crystal & space group & case & theory & average Poisson strain [%] \\
\hline
CaPbPt3O8 & R3m, #160 & -1.5% [11-20] uniaxial strain & DFT (LDA) & 0.583 \\